Within PET-OMAD-S (machine-learned potential), BeMgGe2P4 (No. 82) is found to have an elastic modulus C44 of 50.70 GPa, a Poisson's ratio (Voigt–Reuss–Hill average) of 0.282, a vL (polycrystal) of 6.330 km/s, a transverse acoustic velocity vT in polycrystalline form of 3.485 km/s and a Debye temperature (elastic) of 429.4 K. Cu2CdI4 (I-42m) was studied in PET-MAD-S 1.6 (machine-learned potential), where its elastic modulus C44 equals 12.81 GPa, its Poisson's ratio (Voigt–Reuss–Hill average) equals 0.306, its vL (polycrystal) equals 2.539 km/s, its transverse acoustic velocity vT in polycrystalline form equals 1.343 km/s and its Debye temperature (elastic) equals 139.4 K. Ta3TiC2P2 (No. 156) was studied in MACE-MPA-0 (machine-learned potential), where its elastic modulus C44 equals 170.8 GPa, its Poisson's ratio (Voigt–Reuss–Hill average) equals 0.264, its vL (polycrystal) equals 6.372 km/s, its transverse acoustic velocity vT in polycrystalline form equals 3.607 km/s and its Debye temperature (elastic) equals 506.6 K. NiRuSc2 (No. 225) was studied in SOGGA11, where its elastic modulus C44 equals 52.87 GPa, its isotropically averaged Drude plasma energy equals 3.866 eV, its (ρλ)_avg over directions equals 16.73 10⁻¹⁶ Ω m², its Poisson's ratio (Voigt–Reuss–Hill average) equals 0.304, its vL (polycrystal) equals 5.553 km/s and its transverse acoustic velocity vT in polycrystalline form equals 2.944 km/s. Rb3LuBr6 (R-3) was studied in SevenNet-0 (machine-learned potential), where its elastic modulus C44 equals 2.82 GPa, its Poisson's ratio (Voigt–Reuss–Hill average) equals 0.381, its vL (polycrystal) equals 2.135 km/s, its transverse acoustic velocity vT in polycrystalline form equals 0.936 km/s and its Debye temperature (elastic) equals 91.17 K. Within PET-OMat-S (machine-learned potential), Li2NaP (No. 160) is found to have an elastic modulus C44 of 7.75 GPa, a Poisson's ratio (Voigt–Reuss–Hill average) of 0.215, a vL (polycrystal) of 5.799 km/s, a transverse acoustic velocity vT in polycrystalline form of 3.493 km/s and a Debye temperature (elastic) of 426.2 K. KRbHgTe (F-43m) was studied in DFT (PBEsol), where its elastic modulus C44 equals 12.07 GPa, its median ħω of optical transitions equals 2.983 eV, its Poisson's ratio (Voigt–Reuss–Hill average) equals 0.257, its vL (polycrystal) equals 2.360 km/s, its transverse acoustic velocity vT in polycrystalline form equals 1.349 km/s and its Debye temperature (elastic) equals 134.9 K. Within DFT (PBEsol), AuSrBaSb (No. 216) is found to have an elastic modulus C44 of 17.24 GPa, a Poisson's ratio (Voigt–Reuss–Hill average) of 0.280, a vL (polycrystal) of 3.051 km/s, a transverse acoustic velocity vT in polycrystalline form of 1.688 km/s and a Debye temperature (elastic) of 177.5 K. Within PET-OMat-S (machine-learned potential), Ag2ZnPbS4 (I-4) is found to have an elastic modulus C44 of 21.51 GPa, a Poisson's ratio (Voigt–Reuss–Hill average) of 0.363, a vL (polycrystal) of 3.720 km/s, a transverse acoustic velocity vT in polycrystalline form of 1.727 km/s and a Debye temperature (elastic) of 199.9 K. Within r2SCAN meta-GGA, IrCdF6 (No. 148) is found to have an elastic modulus C44 of 27.14 GPa, a maximum spin magnetic moment on a single atom of 0.603 μ_B, a Poisson's ratio (Voigt–Reuss–Hill average) of 0.301, a vL (polycrystal) of 2.745 km/s, a transverse acoustic velocity vT in polycrystalline form of 1.464 km/s and a Debye temperature (elastic) of 202.2 K. Mo2VNb (No. 123) was studied in PET-OMAD-S (machine-learned potential), where its elastic modulus C44 equals 41.42 GPa, its Poisson's ratio (Voigt–Reuss–Hill average) equals 0.374, its vL (polycrystal) equals 5.559 km/s, its transverse acoustic velocity vT in polycrystalline form equals 2.492 km/s and its Debye temperature (elastic) equals 337.8 K. Within PET-OMat-S (machine-learned potential), ZnMn4S2Te3 (R3m) is found to have an elastic modulus C44 of 10.94 GPa, a Poisson's ratio (Voigt–Reuss–Hill average) of 0.337, a vL (polycrystal) of 3.516 km/s, a transverse acoustic velocity vT in polycrystalline form of 1.745 km/s and a Debye temperature (elastic) of 194.1 K. In2ZrBr6 (P-3m1) was studied in vdW-DF3-opt2, where its elastic modulus C44 equals 0.09 GPa. TiRuAl6 (P4/mmm) was studied in PET-OMAD-S (machine-learned potential), where its elastic modulus C44 equals 82.85 GPa, its Poisson's ratio (Voigt–Reuss–Hill average) equals 0.303, its vL (polycrystal) equals 6.462 km/s, its transverse acoustic velocity vT in polycrystalline form equals 3.438 km/s and its Debye temperature (elastic) equals 466.1 K. Within PET-OMAD-S (machine-learned potential), Hg5SSe4 (R3m) is found to have an elastic modulus C44 of 11.54 GPa, a Poisson's ratio (Voigt–Reuss–Hill average) of 0.378, a vL (polycrystal) of 2.941 km/s, a transverse acoustic velocity vT in polycrystalline form of 1.304 km/s and a Debye temperature (elastic) of 144.1 K. Al3CuSc2 (No. 166) was studied in MACE-MPA-0 (machine-learned potential), where its elastic modulus C44 equals 63.61 GPa, its Poisson's ratio (Voigt–Reuss–Hill average) equals 0.228, its vL (polycrystal) equals 7.103 km/s, its transverse acoustic velocity vT in polycrystalline form equals 4.216 km/s and its Debye temperature (elastic) equals 536.9 K. Within PET-MAD-S 1.6 (machine-learned potential), Tl4GeSb2Te (I-42m) is found to have an elastic modulus C44 of 20.28 GPa, a Poisson's ratio (Voigt–Reuss–Hill average) of 0.342, a vL (polycrystal) of 2.834 km/s, a transverse acoustic velocity vT in polycrystalline form of 1.390 km/s and a Debye temperature (elastic) of 140.5 K. PtWS3Te (No. 156) was studied in rVV10, where its elastic modulus C44 equals 12.53 GPa and its Poisson's ratio (Voigt–Reuss–Hill average) equals 0.268. InCsCl2 (No. 166) was studied in PET-MAD-S 1.6 (machine-learned potential), where its elastic modulus C44 equals 11.13 GPa, its Poisson's ratio (Voigt–Reuss–Hill average) equals 0.337, its vL (polycrystal) equals 2.665 km/s, its transverse acoustic velocity vT in polycrystalline form equals 1.321 km/s and its Debye temperature (elastic) equals 132.3 K. Within SevenNet-l3i5 (machine-learned potential), CuCsC2 (No. 123) is found to have an elastic modulus C44 of 4.48 GPa and a Poisson's ratio (Voigt–Reuss–Hill average) of 0.272. Zn2MgSe3 (No. 115) was studied in PET-OMAD-S (machine-learned potential), where its elastic modulus C44 equals 26.72 GPa, its Poisson's ratio (Voigt–Reuss–Hill average) equals 0.331, its vL (polycrystal) equals 4.277 km/s, its transverse acoustic velocity vT in polycrystalline form equals 2.152 km/s and its Debye temperature (elastic) equals 250.6 K. ZnSrBa2 (No. 99) was studied in PET-OMAD-S (machine-learned potential), where its elastic modulus C44 equals 10.19 GPa, its Poisson's ratio (Voigt–Reuss–Hill average) equals 0.184, its vL (polycrystal) equals 2.506 km/s, its transverse acoustic velocity vT in polycrystalline form equals 1.559 km/s and its Debye temperature (elastic) equals 146.6 K. Within Stillinger-Weber (force field), ordered Cd0.25Hg0.75S0.75Te0.25 (No. 160) is found to have an elastic modulus C44 of 21.33 GPa, a maximum zone-centre vibrational frequency of the computational cell of 346.9 cm-1, a Poisson's ratio (Voigt–Reuss–Hill average) of 0.324, a vL (polycrystal) of 3.551 km/s, a transverse acoustic velocity vT in polycrystalline form of 1.814 km/s and a Debye temperature (elastic) of 201.6 K. Within PET-OMAD-S (machine-learned potential), AgNaS (No. 194) is found to have an elastic modulus C44 of 12.66 GPa, a Poisson's ratio (Voigt–Reuss–Hill average) of 0.337, a vL (polycrystal) of 3.606 km/s, a transverse acoustic velocity vT in polycrystalline form of 1.788 km/s and a Debye temperature (elastic) of 220.1 K.